Simulation summary

Formula & Space group & Method & Remark & Δn & Optical index n & observed \\
\hline
Ge$_{3}$SiS$_{8}$ & P2$_{1}$/m & r2SCAN, of the electrons alone, at long wavelengths & relaxed again to a c axis 7% longer than its try's & 0.182 & 2.236 & - \\
Ba$_{12}$Hf$_{6}$Zr$_{5}$TiO$_{36}$ & P4/mmm & r2SCAN, of the electrons alone, at long wavelengths & - & 0.000 & 2.124 & - \\
Zn2GaPN4 & I-4 & r2SCANh, of the electrons alone, at long wavelengths & - & 0.011 & 2.212 & - \\
CaLu$_{2}$O$_{4}$ & P2/m & HSE06, of the electrons alone, at long wavelengths & - & 0.136 & 1.831 & - \\
SrHf(BO$_{3}$)$_{2}$ & R-3 & r2SCAN, of the electrons alone, at long wavelengths & - & 0.131 & 1.770 & - \\
GeNbWO$_{5}$N & Cc & r2SCANh, of the electrons alone, at long wavelengths & - & 0.156 & 2.515 & - \\
In$_{2}$Al$_{3}$As$_{5}$ & I-4m2 & r2SCANh, of the electrons alone, at long wavelengths & - & 0.009 & 2.994 & - \\
CuBe$_{2}$AlO$_{4}$ & P-3m1 & r2SCAN+U, of the electrons alone, at long wavelengths & - & 0.189 & 2.025 & - \\
ahrensite (iron orthosilicate) & - & HSE06, on the structure from r2SCAN+U, of the electrons alone, at long wavelengths & - & 0.024 & 1.965 & Fe2SiO4 (fayalite, Pnma): size of the birefringence 0.052, refractive index 1.86 (at 589 nm, single value) \\
HfP2O6 & P21 & r2SCAN, of the electrons alone, at long wavelengths & - & 0.088 & 1.732 & - \\
zinc titanium nitride & P3m1 & r2SCANh, of the electrons alone, at long wavelengths & - & 0.439 & 3.081 & - \\
Ba$_{3}$Ti$_{3}$O$_{6}$(BO$_{3}$)$_{2}$ & P-62m & r2SCAN, of the electrons alone, at long wavelengths & - & 0.176 & 2.142 & - \\
sodium disilicate & P2$_{1}$ & r2SCAN, of the electrons alone, at long wavelengths & - & 0.013 & 1.516 & Na2Si2O5 (amorphous): refractive index 1.507 (at 589 nm) \\
Na$_{3}$Li$_{2}$Cu$_{3}$Ti$_{4}$O$_{12}$ & P-62m & r2SCAN+U, of the electrons alone, at long wavelengths & - & 0.298 & 2.222 & - \\
silicon sesquioxide & P-62c & r2SCAN, of the electrons alone, at long wavelengths & - & 0.047 & 1.623 & Si2O3 (phase not stated): refractive index 1.55 (film, at 1000 nm) \\
barium orthogermanate & Pnma & r2SCANh, of the electrons alone, at long wavelengths & - & 0.053 & 1.833 & refractive index 1.83 (orthorhombic, at 589 nm, least principal value) \\
AlF3 & P6322 & r2SCAN, of the electrons alone, at long wavelengths & - & 0.007 & 1.428 & AlF3 (R-3c): refractive index 1.38 (at 589 nm) \\
NaNbO2F2 & P21 & r2SCANh, of the electrons alone, at long wavelengths & - & 0.428 & 1.781 & - \\
dittmarite-type KMgPO$_{4}$·H$_{2}$O & - & r2SCAN, of the electrons alone, at long wavelengths & - & 0.030 & 1.560 & - \\
Sr$_{4}$GeSiB$_{4}$O$_{14}$ & P1 & r2SCAN, of the electrons alone, at long wavelengths & - & 0.055 & 1.709 & - \\
BeB$_{2}$S$_{4}$ & Pc & r2SCAN, of the electrons alone, at long wavelengths & - & 0.037 & 2.454 & - \\
monoclinic bismuth iron molybdate & - & HSE06, on the structure from r2SCAN+U, of the electrons alone, at long wavelengths & - & 0.097 & 2.259 & - \\
Ti$_{2}$PoO$_{6}$ & C2/m & r2SCANh, of the electrons alone, at long wavelengths & - & 0.148 & 2.474 & - \\
La9Sc7O24 & P-1 & r2SCAN, of the electrons alone, at long wavelengths & - & 0.050 & 2.144 & - \\
K3TaSeS3 & R3c & r2SCAN, of the electrons alone, at long wavelengths & - & 0.031 & 1.917 & - \\
B-Ta2O5 & C2/c & r2SCANh, of the electrons alone, at long wavelengths & - & 0.173 & 2.204 & Ta2O5 (phase not stated): refractive index 2.24 (single crystal, at 514.5 nm) \\
LuZnF$_{5}$ & C2/c & PBE0, of the electrons alone, at long wavelengths & - & 0.017 & 1.351 & - \\
Ca$_{2}$Zr$_{7}$O$_{16}$ & P-1 & r2SCAN, of the electrons alone, at long wavelengths & - & 0.143 & 2.117 & - \\
YAcO3 & Pnma & r2SCAN, of the electrons alone, at long wavelengths & - & 0.039 & 2.032 & - \\
GaHf$_{2}$TaO$_{8}$ & I-42m & r2SCAN, of the electrons alone, at long wavelengths & - & 0.069 & 2.216 & - \\
cubic PbZrO3 & Pm-3m & r2SCANh, of the electrons alone, at long wavelengths & - & 0.000 & 2.409 & PbZrO3 (Pbam): refractive index 2.18 (at 589 nm, middle principal value) \\
Sr$_{2}$YSb$_{3}$Te$_{8}$ & C2/m & r2SCAN, of the electrons alone, at long wavelengths & - & 0.956 & 3.395 & - \\